Calculated properties

ωB97X-D3(BJ) predicts that the reactant complex of the gas-phase protolysis RuClF(CO)3 + HF → RuF2(CO)3 + HCl (singlet) has an entropy change from the isolated reactants at 298 K and 1 bar of -149.9 J/(mol K), a bond length d_F–H of the additional bond between the two reacting species of 1.18 angstrom, a Mayer bond order (MBO) of the additional F–H bond linking the reactants of 0.45 and an overall charge on the first reactant's atoms by Hirshfeld (stockholder) partitioning of 0.09 e. RPBE on r2SCAN geometries predicts that an interstitial rhodium atom (Rh_i) in orthorhombic TiSi2 [Cmcm] (remark: not checked against measurements) has an E_sol(Rh) vs. bulk Rh of 0.30 eV. harmonic transition-state theory on RPBE//rev-vdW-DF2 gives the reaction Si2H6* + F* → SiH3SiH2* + HF* on Mo(110) precovered with 7.1 F per nm² (1.12 nm² cell) (remark: the layer rearranges into a higher form than its reference, and a lower one may exist; an adsorbate has partly split; an adsorbed state may be short-lived; it may split as it lands; the barrier may be far too high, as the path may not begin at the reactant's lowest pose) a log10 of the forward rate constant in s⁻¹ at 200 °C, per site at unit coverages of -12.6, a log10 of the forward rate constant in s⁻¹ at 300 °C, per site at unit coverages of -8.0 and a log10 of the forward rate constant in s⁻¹ at 400 °C, per site at unit coverages of -4.8. r2SCAN meta-GGA gives an O atom (bonded to 4 Zn; 2.95 Å from the defect) at an O vacancy holding one H (charge +1; as H on metal; the missing O was bonded to 4 Zn; nearest metals Zn at 1.9 Å, Zn at 2.0 Å, Zn at 2.1 Å, Zn at 2.1 Å and Zn at 3.5 Å) in In-Zn-O in the amorphous phase (In:Zn at. ratio 1:5) (remark: not checked against measurements; a learned potential made the glass; without the cell's charged background, about 0.2 eV higher per unit of positive charge; with the core hole its sign may differ) an initial-state O 1s core-level binding energy shift relative to the O average in the defect-free film of 0.34 eV and a defect-induced initial-state shift in the O 1s binding energy of the same atom of 0.21 eV. RPBE on r2SCAN geometries predicts that substitutional Rh on the Hf site in amorphous Hf41Si11N48 (averaged over sites) (remark: not checked against measurements; a learned potential made the glass; some hops don't start from their lowest state; only 1 site gave a value; sites were chosen for an easy hop of the host's atom) has an E_bind to an adjacent Hf vacancy (> 0 for attraction) of -0.32 eV and a relative activation energy for vacancy hopping vs Hf (barrier difference less binding) of -0.72 eV. HISS gives a pair made of an interstitial hydrogen atom and a substitutional hafnium impurity at the aluminum site (H_i–Hf_Al) in α-Al2O3 (total magnetic moment 1 μB for q = -1 and 0 μB for q = -2, metastable configuration at q = -1) (remark: such values missed their lab check) a reorganization energy in charge state -1, from the optimized geometry of charge state -2 of 1.80 eV and a reorganization energy in charge state -2, from the optimized geometry of charge state -1 of 2.38 eV. r2SCAN meta-GGA gives H_i close to the Si(001)–Si4O5N2 boundary (d = 8.2 Å into Si from interface 2, 2-fold Si coordination for q = +1, 1-fold for q = -1) (remark: one site in one model; a metastable level in HSE06; its depth differs with its charge; the same calculation in HSE06 missed its lab check) a (0/-1) charge transition level above the Si VBM of 0.61 eV. HISS predicts that As on Si's site next to C on O's site in α-quartz SiO2 [P3221] (net spin 1 μB at charge 0 and 0 μB at charge -1) (remark: it has rearranged away from the named sites; such values missed their lab check) has a full width at half maximum of the emission band at 0 K for electron capture at charge 0 of 0.64 eV and a free-to-bound emission linewidth at 0 K (hole capture in charge state -1) of 0.64 eV. DFT (PBEsol) predicts that rock-salt MgO with 2 Li for Mg and 2 F for O in 16 formula units (lowest arrangement found, stress-free, space group Fmmm) (remark: not checked against measurements) has a computed energy gap of 4.6 eV. rev-vdW-DF2 gives the reaction ScCp3* → Sc(cyclo[CCHCHCHCH])Cp2* + H* on Al/Sc-terminated Al3Sc(111) precovered with 10.3 Sc per nm² (2.03 nm² of surface per periodic cell) (remark: this method missed its lab check on clean surfaces' barriers; the barrier may be far too high, as the top wasn't joined to the reactant; no saddle, as the path falls straight to the products; further bonds break past the saddle) a barrier along the proposed path, relative to the gas-phase reactant of -3.67 eV. r2SCAN+rVV10 gives a surface O atom (bonded to 2 Hf, and to B of the adsorbate; 0.1 Å above the adsorbate-free surface's top heavy atom; one of 2 alike) beside reacted BF3 (split into BF2 (on Hf and O) and F (on Hf)) on clean m-HfO2(001) (adsorption density 0.95 nm⁻²) (remark: the surface is metastable, as it has a lower form; other products may be lower) a shortest O–Hf bond of 2.12 angstrom, a d_max(O–Hf) of 2.26 angstrom and a substrate–adsorbate bond distance d(O–B) of 1.46 angstrom. r2SCAN ΔSCF on r2SCAN+rVV10 geometries gives a surface Co atom (bonded to 9 Co, and to Cl and W of the adsorbate; 0.1 Å above the adsorbate-free surface's top heavy atom; one of 4 alike) beside reacted WCl6 (split into Cl4W (on Co) and 2 × Cl (on Co)) on clean (0001) surface of cobalt (adsorption density 1.19 nm⁻²) (remark: its lab check passed, but had no case like this; other products may be lower; about the mean of a spin-split line) a Co 2p3/2 relative binding energy (substrate line set to zero) of -0.19 eV, an initial-state contribution to the substrate-referenced cobalt 2p3/2 binding-energy shift of -0.14 eV and a final-state term of ΔEB(Co 2p3/2) relative to the substrate peak of -0.05 eV. LAK on r2SCAN geometries predicts that an O atom (bonded to 3 In and 1 Ga; 2.99 Å from the defect) at an O vacancy holding two H (charge 0; as two H on metals; the missing O was bonded to 2 In and 2 Ga; nearest metals Ga at 1.8 Å, In at 2.3 Å, Ga at 2.5 Å, In at 2.6 Å and Ga at 3.5 Å) in amorphous In-Ga oxide (In:Ga = 3:1) (remark: such values missed their lab check; a learned potential made the glass) has a C_Q(¹⁷O) of -2.99 MHz. DFT-LDA gives HfO2:Y (Pca2₁, 6.25% cation-site substitution, 1.56% of O sites vacant for charge balance) (Hf30Y2O63 SQS (one configuration), (111) film strained biaxially by +1%, collective polarization reversal, o-t-o path) (remark: the same calculation in r2SCAN+rVV10 missed its lab check; the tetragonal structure is distorted; real films switch at far lower fields) a forward intrinsic coercive field (maximum-slope estimate from the switching path) of 13.9 MV/cm and an intrinsic switching field from the maximum slope of the energy path, backward of 11.6 MV/cm. HSE06 on r2SCAN+rVV10 geometries predicts that polar orthorhombic (Pca21) Hf0.5Zr0.5O2 with Al on 6.25% of the cation sites and W on 3.12% of the cation sites (stress-free, one quasi-random Zr15Hf14Al2WO64 cell, uniform polarization reversal through the tetragonal structure) (remark: not checked against measurements; the tetragonal structure is distorted) has a ΔEsw (switching barrier) of 26.3 meV per formula unit. r2SCAN+rVV10 predicts that the reaction Cu(PF3)2* + 2 Cl* → Cu vacancy + CuCl2(PF3)2(g) at a top Cu atom (originally bonded to 4 Cl) on CuCl2(001) (1.67 nm² cell) (remark: not checked against measurements; a lower magnetic state may exist; an electron also moves, which the equation doesn't show; another spin state is close in energy; its electronic state is in doubt) has a ΔE_des of the etch product of 1.83 eV. HSE06-D3(BJ)//r2SCAN+rVV10 gives the reaction Ga(C2H5)3(g) + NH2* → NH(Ga(C2H5)2)* + C2H6(g) (exchange with a surface group; the two bonds swap partners) at a surface Al atom on otherwise uncovered (10-10) surface of AlN (N-H at a neighbouring site, 1.23 nm² periodic surface cell) (remark: not checked against measurements) an energy of adsorption before reaction, with negative values for bound states of -2.43 eV, a reaction energy from separated reactants to separated products of -1.93 eV, an E_rxn with the gaseous product still adsorbed, relative to the separated reactants of -2.25 eV and a product desorption energy of 0.31 eV. HSE06 hybrid DFT gives the near-interface C_Si centre for SiO2 on the polar faces of 4H-SiC, interface model 3 (amorphous SiO2 on 4H-SiC(0001) (Si face), interface no. 1, 1.7 Å from the interface into the SiO2, site with 4 O nearest neighbours) (remark: one site in one model; one charge is only metastable; this method missed its lab check; includes rebonding) a 1D configuration coordinate offset ΔQ, charge states 0/-2 of 16.1 amu^½ Å. r2SCAN + one-dimensional multiphonon theory with HSE06 coupling predicts that a pair made of a substitutional titanium impurity at the silicon site and a substitutional carbon impurity at the silicon site (TiSi–CSi) in β-Si3N4 (total magnetic moment 1 μB for q = -1 and 0 μB for q = -2, metastable configuration at q = -1) (remark: the spin is unsure; from an extrapolated curve; other routes probably dominate; such values missed their lab check badly, and real capture can be far faster) has a direct multiphonon-emission cross section for valence-band hole capture at 300 K, q = -2 of 6e-18 cm². rev-vdW-DF2 gives AlI3 adsorbed on Al-terminated Ni2Al3(10-11) (remark: this method missed its lab check on binding energies; some starts fell apart, so it may be short-lived) an adsorption Gibbs free energy ΔG_ads(T, p) at T = 200 °C and p = 10 Pa, harmonic approximation of -1.58 eV, an adsorption Gibbs free energy ΔG_ads(T, p) at T = 300 °C and p = 10 Pa, harmonic approximation of -1.31 eV and an adsorption Gibbs free energy ΔG_ads(T, p) at T = 400 °C and p = 10 Pa, harmonic approximation of -1.05 eV. a collision-limit estimate on CCSD(T)//PBE0-D3(BJ) predicts that the gas-phase reaction Ti(OMe)3(OiPr) → Ti(OMe)3 + OiPr (remark: not checked against measurements) has an upper bound on log10(k∞/s⁻¹) at 200 °C of -25.4, an upper bound on log10(k∞/s⁻¹) at 300 °C of -17.4 and an upper bound on log10(k∞/s⁻¹) at 400 °C of -11.8. rev-vdW-DF2 gives the reaction SiCl4* → SiCl3* + Cl* on Si-terminated Mo3Si(110) precovered with 14.8 F per nm² (1.35 nm² cell) (remark: this method missed its lab check on clean surfaces' barriers; the surface itself rearranges; the layer rearranges into a higher form than its reference, and a lower one may exist; the layer has a lower arrangement that the search missed; the barrier may be too high, as the path starts above the reactants' lowest state; may include a further rebuilding of the surface; no saddle was found on the path) an energy of the highest point on the proposed reaction path with respect to the isolated adsorbed products of 2.16 eV. rev-vdW-DF2 on r2SCAN+rVV10 geometries gives the reaction Al-O + H2 → Al-H + H-O of one molecule with one Al-O bond in Al3O3N glass (one typical 1.76 Å Al–O bond, bonded neighbours: 2 O and 2 N for the target Al, 3 Al for the outgoing O, whose back-bonds lie at 93° and 137° to the bond) (remark: the same calculation in r2SCAN+rVV10 missed its lab check on reaction energies; a learned potential made the glass; other bonds change too; the search is unsure in glasses with a metal; the attacked bond doesn't fully break) a ΔE_rxn (vs. free molecule + empty glass, negative = favourable) of 2.14 eV. TASK predicts that a near-interfacial In DB backed by one O and two As in the Al2O3/InAs(001) heterostructure (In-terminated substrate) (InAs side of interface 2 with Al2O3 (lower InAs(001) face, cation-terminated), distance 0.5 Å) (remark: one site in one model; one charge is only metastable; a nearby site is lower; a lower state of another sort isn't counted; the same calculation in HSE06 failed its lab check on Si and SiC) has a +1/0 CTL relative to the InAs VBM of 1.01 eV. LAK on r2SCAN geometries gives an In atom (bonded to 5 O; 3.25 Å from the defect) at an O vacancy holding one H (charge -1; as H on metal; the missing O was bonded to 1 In and 2 Ga; nearest metals In at 1.7 Å, Ga at 1.9 Å, Ga at 2.4 Å, In at 3.2 Å and Ga at 3.4 Å) in In-Ga-O in the amorphous phase (In:Ga at. ratio 2:1) (remark: such values missed their lab check, which had only other elements; a learned potential made the glass; it may ionize in a larger cell; metals trap two of the electrons, and in HSE06 such forms are almost never as stable as charge +1) a ¹¹⁵In NMR quadrupolar coupling parameter C_Q of -173 MHz. ωB97X-D3(BJ) predicts that the gas-phase ligand-exchange TS for CuCl + GeH4 → CuH + GeH3Cl (singlet-state reaction) has a breaking copper–chlorine bond distance of 2.12 angstrom, a Cu-Cl Mayer bond order (breaking bond) of 0.78, a breaking germanium–hydrogen bond distance of 2.81 angstrom, a Ge-H Mayer bond order (breaking bond) of 0.09, a length of the forming Cu–H bond of 1.49 angstrom and a Mayer's bond order for the nascent copper-hydrogen bond of 0.85. LDA + Kubo-Greenwood on PBEsol geometries predicts that N atoms dispersed at random in the lattice interstices of tetragonal ZrAl3 [I4/mmm] (D0_23 structure, 5.8 defects per 100 lattice sites, static lattice, orientationally averaged) (remark: not checked against measurements; the interstitials may not be on their most stable site) has a residual electrical resistivity of 90.0 micro-ohm cm and a residual electrical resistivity normalized by defect concentration of 16 μΩ cm per % of sites. B3LYP-D4/C-PCM gives the TS of H3O⁺-assisted aqueous acid hydrolysis of the Al–O bond in the AlCl2(H2O)–OAl(OH)2(H2O) cluster model of Al2O3 (3 further explicit waters, etchant at 1 mol/L, hydrolysis; at this point: Al-O breaks) an Al–O distance to the leaving group of 2.930 angstrom and a magnitude of the imaginary wavenumber of 56 cm-1. rev-vdW-DF2 gives an ordered monolayer of the alkyne C12H5F17 (R-C≡CH → RCC* + ½ H2, R = 1H,1H,2H,2H-perfluorodecyl) on (111) face of bare platinum (Γ = 2.5 molecules nm⁻², 1/cell) (remark: not checked against measurements) a monolayer formation energy per molecule from the uncoated substrate and the vapor (negative values favorable) of -2.11 eV, a reaction energy per unit area relative to the uncoated surface and gas-phase molecules (negative = favorable) of -5.3 eV/nm² and a φ (uncoated substrate) of 5.99 eV. binary-encounter-Bethe (BEB) theory on G0W0 levels//ωB97X-D3(BJ) predicts that gaseous TaCl5(NMe3) (name: pentachloro(trimethylamine)tantalum) (remark: not checked against measurements) has a maximum total electron-impact ionization cross section of 33.2 Å² and an electron energy at the peak of the ionisation cross section of 70 eV. LAK on r2SCAN geometries predicts that an O atom (bonded to 1 In and 3 Ga; 2.41 Å from the defect) at interstitial H (charge +1; as a hydroxyl; nearest metals Ga at 2.4 Å, Ga at 2.5 Å, In at 2.5 Å, Ga at 2.6 Å and In at 2.8 Å) in In-Ga-O in the amorphous phase (In:Ga at. ratio 1:2) (remark: such values missed their lab check; a learned potential made the glass) has a C_Q(¹⁷O) of 2.55 MHz. RPBE ΔSCF on r2SCAN+rVV10 geometries gives an O atom (in C5O5W; bonded to C; one of 5 alike) of reacted W(CO)6 (split into C5O5W (on Cu) and CO (on Cu)) on bare Cu(100) (coverage 0.99 per nm²) (remark: its lab check passed, but had no case like this; other products may be lower) an O 1s core-level binding energy relative to EF (calibrated against one experimental peak) of 532.05 eV.